ordered Mg<sub>0.5</sub>Zn<sub>0.5</sub>O [Pmmn, orthorhombic] (+1.5% equibiaxial strain in (100), other strain components zero) was studied in PET-OMat-S (machine-learned potential), where its E<sub>strain</sub> equals 4.979 meV/atom and its mean in-plane stress σ<sub>∥</sub> (positive = tensile) equals 5.227 GPa.